Simulation summary

compound & space group & system & theory & result \\
\hline
AgCdCuPbSe$_2$Te$_2$ & No. 1 & - & PET-MAD-S 1.6 (machine-learned potential) & atomic volume 30 A^3/atom \\
CrCuO$_4$ & No. 63 & [100] axis strained by +1.6%, remaining dimensions unchanged & PBEsol & magnetic moment per atom 0.2 Bohr magnetons per atom \\